Computed values

crystal & space group & case & theory & remark & result \\
\hline
amorphous Si3N4 with NH2 and NH surface densities of 4.3 and 4.3 nm⁻² & - & etch step (*N)3SiF + HF(g) + HF(g) → (*N)2SiF2 + *NH + HF(g) (HF breaking the Si-N back bond, with a second HF as the proton's relay), reacting Si: initial d(Si-F) = 1.60 Å, d(Si-N) = 1.73, 1.76, 1.78 Å, 1.78 Å bond broken, 1.16 nm² supercell & HSE06-D3(BJ)//r2SCAN+rVV10 & not checked against measurements; its edge-sharing tetrahedra may be unusually reactive; one patch of a glass that a learned potential made; one site of one small amorphous model; the surface is metastable, as it has a lower form & ΔE (separated reactants → separated products) -1.93 eV; relative energy of the adsorbed product state (separated reactants = 0) -2.33 eV; E_des of the gaseous product 0.40 eV \\
Al4Sb3As & P-43m & Ag_{i} center, ordered alloy, elemental reference states for all atomic chemical potentials & HSE06 & a lower state may be missing; not checked against measurements & formation energy with the Fermi level at midgap 1.06 eV; most stable charge state with the Fermi level at midgap 1 e; E_f(q = +1, EF = E_VBM) 0.34 eV; E_f(q = 0, EF = E_VBM) 1.73 eV \\
the reaction cyclo[C(CHCH)CH(O)CHCHCH]* + O* → cyclo[C(CHC)CH(O)CHCHCH]* + OH* on Rh(100) & - & - & harmonic transition-state theory on r2SCAN+rVV10//rev-vdW-DF2 & the same calculation in rev-vdW-DF2 missed its lab check on barriers & common logarithm of the rate constant of the forward reaction in s⁻¹ per site, at 200 °C and unit coverages 4.2; common logarithm of the rate constant of the forward reaction in s⁻¹ per site, at 300 °C and unit coverages 5.7; common logarithm of the rate constant of the forward reaction in s⁻¹ per site, at 400 °C and unit coverages 6.7; 300 °C reverse rate constant per site at unit coverages, log10(k/s⁻¹) 4.9 \\
surface reaction SiH3Cl* → SiH2Cl* + H* on the (111) face of NiSi with mixed Ni–Si termination and 1.9 preadsorbed OCH(CH3)CH2N(CH3)2 per nm² & - & 1.54 nm² cell, dmap: 1-dimethylamino-2-propoxide & r2SCAN+rVV10//rev-vdW-DF2 & the same calculation in rev-vdW-DF2 missed its lab check on clean surfaces' barriers; the layer has a lower arrangement that the search missed; it binds differently on the clean surface; the clean surface's cell may differ in width; the clean surface's value is doubtful & change in apparent activation energy relative to the clean surface, both measured from the gas phase -0.44 eV \\
out-diffusion of O at the tetragonal WSi2(112) surface with Si termination & - & 1.2 × 10¹⁴ O atoms/cm², migration from the most favorable site 2.15–4.3 Å deep to the most favorable one no deeper than 2.15 Å & RPBE on rescaled rev-vdW-DF2 geometries & not checked against measurements; not the effective barrier, as the route passes a lower minimum that would trap the atom & transition-state energy relative to the initial state, excluding zero-point energy 0.28 eV \\
PtAl2 & Fm-3m & fluorite-type structure, under a constant hydrostatic tension of 2 GPa, in tension along [100], other stresses relaxed, stress and strain counted from the hydrostatic state & r2SCAN & past the first instability in r2SCAN & lateral strain ε_lat parallel to [010] at 25% axial extension -8.1 %; lateral strain ε_lat parallel to [010] at 27.5% axial extension -8.6 %; lateral strain ε_lat parallel to [010] at 30% axial extension -9.1 %; lateral strain ε_lat parallel to [010] at 32.5% axial extension -9.6 %; lateral strain ε_lat parallel to [010] at 35% axial extension -9.8 %; lateral strain ε_lat parallel to [010] at 37.5% axial extension -10.2 % \\
O vacancy with added H and F near the interface of SiO2 on Si0.75Ge0.25(001) strained to Si & - & within Si0.75Ge0.25, 0.3 Å from interface no. 1 & r2SCAN & one site in one model; one charge is only metastable; the same calculation in HSE06 missed its lab check & (+2/0) charge transition level above the VBM of Si0.75Ge0.25 -0.89 eV; (+1/0) charge transition level above the VBM of Si0.75Ge0.25 -2.06 eV \\
surface reaction CHCHCC(O)CH2CH2CC(ads) + O(ads) → CCHCC(O)CH2CH2CC(ads) + OH(ads) on Ir(100) & - & - & harmonic transition-state theory on r2SCAN+rVV10//rev-vdW-DF2 & the same calculation in rev-vdW-DF2 missed its lab check on barriers & common logarithm of the rate constant of the forward reaction in s⁻¹ per site, at 200 °C and unit coverages 3.3; common logarithm of the rate constant of the forward reaction in s⁻¹ per site, at 300 °C and unit coverages 5.0; common logarithm of the rate constant of the forward reaction in s⁻¹ per site, at 400 °C and unit coverages 6.2; 300 °C reverse rate constant per site at unit coverages, log10(k/s⁻¹) 8.4 \\
amorphous indium-gallium oxide (1:2 In:Ga) & - & O atom (neighbours Ga at 1.85 Å (which has 4 O), Ga at 1.98 Å (5 O), In at 2.13 Å (5 O); 3.13 Å from the defect) at an O vacancy (charge 0; the missing O was bonded to 4 In; nearest metals In at 1.9 Å, In at 2.1 Å, In at 2.2 Å, Ga at 3.3 Å and In at 3.6 Å), broadened by 1 eV, energy scale aligned to the experimental peak of ZnO & r2SCAN with a full core hole & such values missed their lab check; a learned potential made the glass & X-ray absorption onset E_onset at the O K edge (0.25 Mb criterion) 531.95 eV; center of gravity of the O K-edge absorption from 528 to 548 eV 538.87 eV; 1st peak energy in O K-XANES (of 4 peaks) 533.4 eV; hν at the 2nd of 4 O K-edge absorption maxima 538.4 eV; position of the 3rd of 4 oxygen K-edge X-ray absorption peaks 542.6 eV; X-ray absorption peak energy Ep (O K edge, 4th of 4 peaks) 544.5 eV \\
In vacancy near the Al2O3/cation-terminated In0.5Ga0.5As(001) interface & - & 6.4 Å into the In0.5Ga0.5As from interface 2, the lower cation-terminated (001) face of In0.5Ga0.5As against Al2O3, at a site bonded to 4 As & TASK & one site in one model; a metastable level in HSE06; the defect moves or rebonds away from this site; the same calculation in HSE06 missed its lab check & (+3/+2) charge transition level above the VBM of In0.5Ga0.5As 0.41 eV; (+1/0) charge transition level above the VBM of In0.5Ga0.5As 0.62 eV \\
gas-phase dissociative ionization e⁻ + Ir(iPr-amd)(C2H4) → Ir(iPr-amd)⁺ + C2H4 + 2 e⁻ & - & iPr-amd: N,N'-diisopropylacetamidinato & ωB97M-V//ωB97X-D3(BJ) & not checked against measurements & thermochemical threshold Eth(0 K) 8.37 eV \\
O-vacancy defect near the SiO2–4H-SiC(1-100) interface & - & 2-coordinated site (all Si) in amorphous SiO2, 3.1 Å away from interface 1 & HSE06 & one site in one model & net magnetic moment (spin only) in charge state 0 0.00 μB; nearest Si–Si spacing across the vacancy for q = 0 2.45 Å \\
CF2 on the α-Al2O3(1-102) facet, hydroxylated with 4.1 terminal and 4.1 bridging OH per nm² & - & adsorbed without dissociation, 0.82/nm² & rev-vdW-DF2//r2SCAN+rVV10 & not checked against measurements; at best metastable, as a reacted form is lower in r2SCAN+rVV10 & adsorption energy E_ads (negative = exothermic) -1.56 eV \\
Nb3Al & Pm-3n & added Nb atom, having taken the site of one Al, which it pushed off & RPBE + defect scattering theory & not checked against measurements; the lattice has imaginary phonons in one or more functionals; may not be converged with the cell's size; less reliable, as a host atom has left its site; may depend on the cell's size & residual resistivity increase per at.% of defects, dilute limit 70.6 μΩ cm per at.% \\
bare AlN(10-10) & - & ordered monolayer of the carboxylic acid C19H38O2 (R-COOH → RCOO* + H*, R = octadecyl, H* on a surface anion), 4.32 molecules per nm², 2 per cell & BEEF-vdW on rev-vdW-DF2 geometries & this kind of calculation missed its lab check; such changes were mostly too negative & work function shift ΔΦ on coating (vacuum-level step, excluding band bending) -0.51 eV \\
InGaZnO4 & P2/m & W on In's site next to interstitial O, with its cations ordered, on the In site with 6 O neighbours at a mean 2.19 Å, net spin 0 μB at charge +3 and 1 μB at charge +2, in a metastable form at charge +2 & DD-r2SCAN & one charge is never the lowest (negative U); such values missed their lab check & vertical luminescence energy for conduction-band electron capture, initial defect charge +3 0.41 eV; vertical excitation energy from the defect level to the CBM, initial charge state +2 2.48 eV; vertical transition energy for radiative hole capture, initial charge state +2 1.61 eV; Franck-Condon photoionization energy for hole release from charge +3 3.67 eV \\
a Si dangling bond (backed by three N) near the interface of Si3N4 on the polar faces of Al0.25Ga0.75N & - & 5.1 Å into the amorphous Si3N4 from interface 2, the N face, (000-1), of Al0.25Ga0.75N against Si3N4, total charge 0, reaction: among the atoms of Si-H + NH3, a step that breaks Si-H, Si-H and N-H and forms Si-H, Si-H and H-N & RPBE & one path at one site in one model; not checked against measurements & reaction energy ΔEr (EFS − EIS) 0.00 eV \\
zinc blende SiGe & - & (P_{Ge}–Sb_{Si}) defect complex, an ordered alloy, charge +1, spin 1/2, about C3v symmetry, nucleus: Sb with 3 Ge at 2.61 Å and 1 P at 2.76 Å, part of the defect, 2.76 Å from the atom with the most spin & r2SCAN on HSE06 geometries & the isotropic part lacks core polarization; in a test radical the isotropic part was over 25% off the all-electron value & A_iso(¹²¹Sb) 3031 MHz; anisotropic ¹²¹Sb hyperfine constant b (A∥ = a + 2b) 118 MHz \\
rutile TiO2 with 4 P for Ti and 1 Ti vacancy in 16 formula units & - & lowest arrangement found, stress-free, space group P1, the ideal rutile cell's axes a ≤ b & PBEsol & the same calculation in PBEsol on the r2SCAN+rVV10 structure missed its lab check; the rutile cell can't hold a distortion that may lower it & ion-clamped dielectric constant in the a direction 4.89; b-axis optical permittivity 4.95; electronic (ion-clamped) permittivity along c 5.56 \\
amorphous gallium-zinc oxide (5:1 Ga:Zn) & - & O atom (bonded to 3 Ga; 2.58 Å from the defect) at interstitial H (charge -1; as a hydroxyl; nearest metals Zn at 2.5 Å, Ga at 2.5 Å, Zn at 2.6 Å, Ga at 2.8 Å and Ga at 3.0 Å) & HSE06 on r2SCAN geometries & such values missed their lab check; a learned potential made the glass; metals trap two of the electrons & nuclear quadrupole coupling constant C_Q of ¹⁷O 6.96 MHz \\
amorphous indium-zinc oxide (1:2 In:Zn) & - & Zn atom (bonded to 4 O; 3.95 Å from the defect) at an O vacancy with one H 4.2 Å away (charge -1; as H on metal; the missing O was bonded to 2 In and 2 Zn; the metals nearest to the vacant site are In at 1.6 Å, Zn at 2.0 Å, Zn at 2.5 Å, In at 3.1 Å and Zn at 3.3 Å) & HSE06 on r2SCAN geometries & such values missed their lab check; a learned potential made the glass; it may ionize in a larger cell; metals trap two of the electrons, and in HSE06 such forms are almost never as stable as charge +1 & C_Q (e²qQ/h) of ⁶⁷Zn 20.1 MHz \\
amorphous indium-gallium oxide (1:5 In:Ga) & - & O atom (bonded to 3 Ga at 1.83 to 1.99 Å), defect-free, melt-quenched sample 7 & LAK on r2SCAN geometries & such values missed their lab check; a learned potential made the glass; the sign means little, as η is near 1 & nuclear quadrupole coupling constant C_Q of ¹⁷O -4.69 MHz \\
initially clean (100) surface of cubic TaN after 10.4 N per nm² were each replaced by 2 O & - & 0.77 nm² surface cell & r2SCAN+rVV10 & a rebuilt layer, which a real surface needn't reach; r2SCAN+rVV10's magnetism here may be an artefact; the slab may be too thin; the starting surface has a lower form & work function 5.37 eV; work function change upon surface modification 2.24 eV \\
the gas-phase ligand exchange Al(CH3CH(CH3)O)(CH3)2 + GeH4 → AlH(CH3CH(CH3)O)(CH3) + GeH3CH3 & - & - & transition-state theory with Eckart tunneling on PBE0-D3(BJ)//ωB97X-D3(BJ) & not checked against measurements & log10 k_HPL at 100 °C (k in cm³/molecule/s) -31.6; log10 k_HPL at 200 °C (k in cm³/molecule/s) -28.1; log10 k_HPL at 300 °C (k in cm³/molecule/s) -25.7; log10 k_HPL at 400 °C (k in cm³/molecule/s) -24.0 \\
single Cs adatom on suspended monolayer 1H (trigonal prismatic) MoS2 with one Mo site occupied by Re & - & adsorbed state, 81-atom supercell of the sheet & HSE06+rVV10 on r2SCAN+rVV10 geometries & the spin state depends on the k-mesh & HOMO energy relative to the vacuum level on the atom's side -3.36 eV; lowest unoccupied molecular orbital (LUMO) energy with respect to the vacuum on the atom's side of the sheet -2.92 eV \\
amorphous In-Zn oxide (In:Zn = 5:1) & - & In atom (neighbours O at 2.07, 2.11, 2.12, 2.12 and 2.17 Å; nearest metal In at 3.17 Å; 1.98 Å from the defect) at an O vacancy (charge +2; the missing O was bonded to 4 In; nearest metals In at 2.0 Å, In at 2.5 Å, In at 2.9 Å, In at 3.0 Å and Zn at 3.2 Å) & LAK ΔSCF on r2SCAN geometries & not checked against measurements; a learned potential made the glass; includes a lasting rearrangement of the glass; without the cell's charged background, about 0.2 eV higher per unit of positive charge & XPS chemical shift ΔEb of the In 3d level relative to its mean in the defect-free film 0.06 eV \\
Ge vacancy defect near the (001) Ge/HfO2 interface & - & in Ge, 7.5 Å from interface 1 (upper Ge(001) face in contact with HfO2), site coordinated by 4 Ge & r2SCAN & one site in one model; not converged with the cell's size; the same calculation in HSE06 missed its lab check & Hubbard U of the defect level, U_eff, with q = -2 as the middle charge state 0.48 eV \\
p(2×2) asymmetric-dimer phase of bare Ge(100) & - & band of the symmetric Si-C stretch of CH3 bonded to Si (one mode per cell) at the reacting site after the step SiMe3(NMe2) → SiMe3* + NMe2*, cell area 1.3 nm² & rev-vdW-DF2 & the product may have lower forms & average bond length for the stretching mode 1.885 Å \\
transition state in the aqueous cleavage of the Ge-Si bond of GeH2(SiH3)-SiH3 (a cluster model of SiGe) by HF & - & 6 further explicit waters, etchant at 1 mol/L, direct path with no adduct; at this point: Ge-F forms, Ge-Si breaks and H transfer & ωB97M-V/SMD//B3LYP-D4 & - & Wiberg bond index of the Ge–Si bond to the leaving group 0.16; partial charge on the central Ge from IAO population analysis 0.63 e; intrinsic atomic orbital (IAO) charge of the departing silicon -0.03 e; Wiberg bond index of the forming Ge–F bond 0.49 \\
1 ML H(fcc)/Ru(0001) & - & N atom (in C16H40N4Ta, which has no bond to the surface; bonded to H, 2 C and Ta) of reacted Ta(NtBu)(NEt2)3 (turned into C16H40N4Ta (with H from the slab, with no bond to the surface)), coverage 0.63 × 10¹⁴ cm⁻² & r2SCAN on r2SCAN+rVV10 geometries & other products may be lower; the hole is probably overscreened in this small cell & Bader charge of N with the core hole (hole charge included) -1.24 e; screening electrons gained by the adsorbate with the core hole (Bader count, which overstates charge transfer) 0.34 \\
an extra Ir atom in amorphous Na2Si2O5 & - & charge 0, mean over cells & r2SCAN & a learned potential made the glass & QTAIM charge of Ir at the start of migration -0.17 e; net spin moment at the start of migration 1 μB; d_min(Ir–X), X = any atom, migration initial state 1.96 Å; elastic strain energy of the glass network at the start of migration 5.21 eV \\
vitreous GeO2 & - & one Ar atom & PBE0-D3(BJ) on r2SCAN+rVV10 geometries & not checked against measurements; a learned potential made the glass & median permeation barrier over 5 cells (highest point on the lowest-barrier path through the glass, relative to the free gas) 1.08 eV; activation energy for diffusion, from the most stable site to the top of the easiest path through the glass (median of 5 cells) 1.30 eV \\